4H-SiC, Sn on the Si site, 4H, hexagonal silicon site, neutral charge state, defect density 1e20 cm⁻³ by HSE06 (partly with r2SCAN force constants) + T-matrix and Boltzmann transport (remark: the same calculation in r2SCAN missed its lab check; from a small supercell, whose images affect the defect strongly) → mean phonon-defect scattering rate (2 THz) 1.1 ns⁻¹, mean phonon-defect scattering rate (3 THz) 11 ns⁻¹, mean phonon-defect scattering rate (4 THz) 140 ns⁻¹, mean phonon-defect scattering rate (6 THz) 180 ns⁻¹, mean phonon-defect scattering rate (8 THz) 70 ns⁻¹, mean phonon-defect scattering rate (12 THz) 68 ns⁻¹